Compound & Symmetry & Case & Functional & Remark & Result & measured \\
\hline
Ba3P & P6_3/mcm, No. 193 & - & GGA-PBEsol & - & lowest ω_opt(Γ) (< 0 if imaginary) 41.89 1/cm & - \\
stannite-type Cu2ZnSnSe4 & - & - & PBE0 & - & computed smallest direct gap 1.261 eV & Cu2ZnSnSe4 (kesterite, I-4): band gap = 1.0 eV (approximate value) \\
γ-Si3N4 & - & +0.75% biaxial strain in the (001) plane & GGA-PBEsol & - & total energy per atom referenced to zero strain 1.714 meV atom⁻¹; average in-plane stress (tensile positive) 4.276 GPa & - \\
KYHf2O6 & Fm-3m, No. 225 & - & r²SCAN & doubtful: it includes the strain energy of another functional's geometry & formation energy per atom -3.39 eV atom⁻¹ & - \\
rutile-type WO2 & - & - & GGA-PBE & - & theoretical density 10.63 g cm⁻³; mean distance to the closest neighbouring atom 1.981 Å; unit-cell edge length a 4.996 Å; unit cell dimension c 2.701 Å; average W-site bond length (6 nearest neighbors) 2.032 Å & WO2 (MoO2 type, monoclinic, P21/c): density = 10.82 g/cm³ (X-ray) \\
Ge5Si3 & R3m, No. 160 & - & Tersoff (force field) & - & mean atomic volume 21.6 Å³/atom & - \\
LuGa3O6 & Cm, No. 8 & +2.4% biaxial strain in the (010) plane & GGA-PBE & - & unit-cell edge length a 13.14 Å; unit-cell edge length b 3.166 Å; unit cell dimension c 6.172 Å; theoretical density 6.369 g cm⁻³; mean distance to the closest neighbouring atom 1.926 Å; minimum first-shell coordination distance d_min of Lu 2.139 Å & - \\
TaNb3AsP3 & Pmm2 & -0.75% uniaxial strain along [100] & GGA-PBEsol & - & mean atomic volume 15.9 Å³/atom & - \\
HfZr3Se8 & P-4m2 & - & MACE-MPA-0 (machine-learned potential) & without LO-TO splitting & highest-frequency Γ mode without LO–TO splitting 205 1/cm & - \\
VSe2 & - & sheet, +3% uniaxial strain along a shortest lattice vector & GGA-PBEsol & - & work function 5.11 eV & - \\
KNCO & R3m & - & HSE & - & computed smallest direct gap 6.030 eV & - \\
CsCl-type RbBr & - & +2.25% uniaxial strain along [110], other dimensions held & GGA-PBE & doubtful & m_h* (harmonic average over directions) 1.322 m₀ & - \\